DFT results

When the gas-phase DI process e⁻ + Se(CF3)Cl → 2e⁻ + SeCl⁺ + CF3 is calculated with B2GP-PLYP-D3(BJ)//ωB97X-D3(BJ) (remark: not checked against measurements), the thermochemical threshold energy at 0 K is 11.69 eV.
We ran PBEsol ΔSCF on HSE06 geometries on a Si atom (bonded to 1 H at 1.46 Å, 1 O at 1.64 Å, 1 Si at 2.34 Å and 1 Ge at 2.36 Å; 0.7 Å into the Si0.5Ge0.5 from the interface) in a stack of SiO2 on Si0.5Ge0.5(001) pseudomorphic to Si (remark: atoms' shifts narrowly missed their lab check; one small model of the interface; the alloy is an ordered stand-in; the frozen core made Si's shifts 12% too large in test molecules) and found that its core-level Si 2p binding-energy shift (relative to the mean line inside the Si0.5Ge0.5) is 0.78 eV, its initial-state part of the Si 2p shift (relative to the mean line inside the Si0.5Ge0.5) is 0.19 eV and its final-state (screening) part of the Si 2p shift (relative to the mean line inside the Si0.5Ge0.5) is 0.59 eV.
We ran HISS + transition-state theory with r2SCAN prefactors on H interstitial in amorphous In-Zn-O (In:Zn = 1:5) (independent structural model 1 with 150 atoms) (remark: a learned potential made the glass; the activation energy is too high, to judge by measurements) and found that its log10 of the defect's diffusivity in cm²/s (charge +1, at 100 °C) is -19.8, its log10 of the defect's diffusivity in cm²/s (charge +1, at 200 °C) is -15.8, its log10 of the defect's diffusivity in cm²/s (charge +1, at 300 °C) is -13.2 and its log10 of the defect's diffusivity in cm²/s (charge +1, at 400 °C) is -11.4.
We ran r2SCAN on the bound H–vacancy pair, with the vacancy on the C site, in Al1 C1 Ti2 (P6_3/mmc, no. 194) (H adjacent to 6 Ti) and found that its Bader charge of H is -0.80 e and its Bader volume of H is 7.0 Å³.
We ran r2SCAN + SOC on PdAsSe (P213) (r2SCAN structure) and found that its product ρλ of resistivity and mean free path (constant mean free path) is 17.7 ×10⁻¹⁶ Ω m².
We ran r2SCAN on the Ti_Co substitutional defect at the Σ11 (113) symmetric [1-10]-tilt grain boundary in fluorite CoSi2 (most compressed Co substitutional site, solute coverage 1/0.94 nm⁻²) (remark: not checked against measurements; the solute relaxes over 1 Å off that site) and found that its segregation energy from a substitutional site in bulk CoSi2 (negative if bound) is 0.32 eV.
We ran rev-vdW-DF2 on r2SCAN+rVV10 geometries on the reaction Si-H + NH3 → Si-NH2 + H2 of one molecule with one Si-H bond in hydrogenated amorphous silicon carbon nitride (SiCN:H) with 21 at.% H (model composition Si46N32C26H28) (reaction at the bond whose TS lies lowest of those examined) (remark: barely checked against measurements; the glass is a bond-switching model; this glass's gap and easiest reactions may be those of defects; probably about 0.2 eV too low, to judge by coupled cluster on molecules) and found that its activation barrier (from the molecule's lowest state beside the bond) is 1.05 eV.
We ran r2SCAN ΔSCF on Al incorporated on the Si sublattice in beta-Si3N4 (P6_3/m, no. 176) (charge -1, atom: N with 2 Si at 1.69 Å and 1 Al at 1.83 Å, 1.8 Å from the defect) (remark: such values missed their lab check) and found that its core-level N 1s binding-energy shift (relative to the same site in the perfect crystal) is -1.38 eV, its core-level N 1s binding-energy shift (relative to the mean over N's sites in the perfect crystal) is -1.28 eV, its initial-state part of the N 1s shift (relative to the same site in the perfect crystal) is -1.41 eV and its final-state (screening) part of the N 1s shift (relative to the same site in the perfect crystal) is 0.03 eV.